- InBiSe$_3$ (P2$_1$/m, no. 11), free-standing 2D crystal, 1 layer: PET-OMat-S+D3(BJ) (machine-learned potential) cleavage energy E$_{cl}$ 0.37 J/m²